Computed values

DFT (r2SCAN) predicts that Y₃Rh₂Sn₄ intermetallic (C2/m) has an intensity reflection coefficient at 450 nm of 45 %, an intensity reflection coefficient at 550 nm of 47 %, an intensity reflection coefficient at 633 nm of 50 % and an intensity reflection coefficient at 650 nm of 50 %.